DFT results

| Crystal | Case | Functional | Remark | Ionization energy [eV] |
|---|---|---|---|---|
| B2NSb | free-standing 2D crystal | PBE0@PBE | - | 5.3 |
| Sb2S3 | sheet, +1.6% uniaxial strain along a shortest lattice vector | HSE06@PBE | - | 5.9 |
| tungsten molybdenum oxide (WMoO6) | free-standing 2D crystal | DFT (r2SCAN) | doubtful | 8.5 |
| silver fluoride (AgF) | free-standing 2D crystal, biaxial in-plane strain ε = +1% | DFT (r2SCAN) | - | 5.6 |
| HfSSe | free-standing 2D crystal | DFT (PBEsol) | doubtful | 6.5 |
| Ge2Bi2Se5 | free-standing 2D crystal, biaxial in-plane strain ε = +1% | DFT (r2SCAN) | - | 5.7 |
| SnGeSb4Se8 | sheet | vdW-DF3-opt2 | doubtful | 5.7 |
| GeBi2Se4 | free-standing 2D crystal | HSE12s | doubtful | 5.1 |
| InCl3 | sheet | DFT (PBEsol) | - | 8.1 |
| GeBiSbSe4 | sheet | DFT (r2SCAN) | doubtful | 5.8 |
| BiOI | sheet | SCAN | - | 6.6 |
| ScGeBiTe4 | free-standing 2D crystal, biaxial in-plane strain ε = +0.75% | vdW-DF2 | doubtful | 6.2 |